compound; symmetry; experimental value; method; ΔE_f [eV/atom]
monoclinic BrO₂SbV; #11; -; r2SCAN+U; -1.50
tetragonal AsBiO₄; #141; AsBiO4 (phase not stated): formation enthalpy = -795.21 kJ/mol (298.15 K); r2SCAN; -1.41
triclinic C₁₅H₁₅F₃N₂O₂S; #2; -; r2SCAN+rVV10; -0.35
triclinic C₆H₉BrN₄O; #2; -; r2SCAN+rVV10; -0.20
Ba3Sr3Ag4; Amm2; -; r2SCAN; -0.22
orthorhombic BHf₃Sn; #63; -; r2SCAN; -0.57
Zr4FeZn; P4/mcc; -; r2SCAN; -0.10
orthorhombic AgBa₃Tl₂; #65; -; r2SCAN; -0.43
trigonal GaMn₂Ni₃; #164; -; r2SCAN; -0.34
orthorhombic Cu₇LaNi₅; #44; -; r2SCAN; -0.07
orthorhombic Dy₂Ge₅Rh₃; #72; -; r2SCAN; -0.84
RbPbTaO4; P21/m; -; r2SCAN; -2.29
tetragonal Br₄Cs₂F₂Hf; #139; -; r2SCAN+rVV10; -2.50
hexagonal La₆PdTe₂; #189; -; r2SCAN+rVV10; -1.00
Ni4GaAl; C2/m; -; r2SCAN; -0.34
tetragonal AlCu₄Zn₄; #139; -; r2SCAN; -0.08
orthorhombic CuIP₄Se₄; #64; -; r2SCAN+rVV10; -0.16
cubic Al₃BaRu; #221; -; r2SCAN; -0.47
rhombohedral Ga₂Mg₃Se₆; #146; -; r2SCAN+rVV10; -1.07
MnFeRh14; P4/mmm; -; r2SCAN; -0.07
rhombohedral BrFIU; #160; -; r2SCAN+rVV10; -2.36
Rb4NaMn3Br12; Im-3m; -; r2SCAN+U+rVV10; -1.55
C2H8Co3O10S2; P21/c; -; r2SCAN+rVV10; -0.99
cubic CaIr₄Y; #216; -; r2SCAN; -0.71